Within PBEsol on r2SCAN geometries, Pd impurity in hexagonal TaN [P-6m2, hexagonal] (chemical potentials bounded by the elemental phases or spontaneous vacancy formation, competing compounds not considered) (remark: the same calculation in r2SCAN missed its lab check; this route is in doubt) is found to have an equilibrium activation energy of diffusion by N vacancies, from its most stable site (Ta-rich) of 8.61 eV and an equilibrium activation energy of diffusion by N vacancies, from its most stable site (N-rich) of 16.61 eV.